Calculated properties

| formula | space group | system | measured | method | remark | surface energy γ [J/m²] |
|---|---|---|---|---|---|---|
| omega-phase titanium | - | (0001) facet, 6.5 Å thick film | Ti (P63/mmc): mean surface energy 1.7 J/m² | DFT (r2SCAN) | - | 2.06 |
| β-Si3N4 | P63/m | (0001) surface, 7.3 Å film | Si3N4 (phase not stated): mean surface energy 1.8 J/m² (powder, clean, not oxidised) | DFT (r2SCAN) | doubtful: it includes the strain energy of another functional's geometry | 3.04 |
| trigonal BaSi2 | P-3m1 | (11-20) surface, 8.2 Å film | - | DFT (r2SCAN) | doubtful: it includes the strain energy of another functional's geometry | 0.50 |
| alpha-Zr | P63/mmc | (10-10) surface, 11.0 Å film | Zr (α (hcp), P63/mmc): mean surface energy 1.9 J/m² | DFT-PBE | doubtful: it includes the strain energy of another functional's geometry | 1.66 |
| HfO2 | P42/nmc | (100) surface, 5.3 Å film | - | DFT-PBE | doubtful: it includes the strain energy of another functional's geometry | 1.62 |
| CoPt2Ni2 | Imm2 | (010) facet, 3.6 Å thick film | - | DFT (r2SCAN) | doubtful: it includes the strain energy of another functional's geometry | 2.10 |
| ScTaB2 | Pmn2_1 | (100) facet, 9.4 Å thick film | - | revPBE | doubtful: it includes the strain energy of another functional's geometry | 2.52 |
| SnGeSeTe | R3m | (010) facet, 4.2 Å thick film | - | DFT-PBEsol | - | 0.27 |